First-principles data

formula & symmetry & functional & shear modulus of elasticity [GPa] & E [GPa] \\
\hline
SnZnLi₂S₄ & Pc & r2SCAN & 20 & 52 \\
TlYSe2 & R-3m & r2SCAN & 25 & 64 \\
TcMoW₂TaO₁₅ & P-1 & r2SCAN & 21 & 48 \\
Ga₁₅Si₂N₁₅ & R3m & r2SCAN & 106 & 265 \\
Ta₂₉AsN₅₀ & Cm & r2SCAN & 107 & 281 \\
AlZnLa₃SeS₆ & P6₃ & r²SCAN+rVV10 & 29 & 75 \\
Li8MgNi & P4/nmm & r2SCAN & 10 & 25 \\
Tl₂CS₃ & C2/c & r²SCAN+rVV10 & 8 & 22 \\
Cs₁₁Sb₃O₁₃ & P-1 & r2SCAN & 9 & 25 \\
Ni3P & I-4 & r2SCAN & 63 & 173 \\
Al₂Ge₂Te₅ & P-3m1 & r²SCAN+D4 & 16 & 41 \\
BaCaIr4 & P-3m1 & r2SCAN & 60 & 159 \\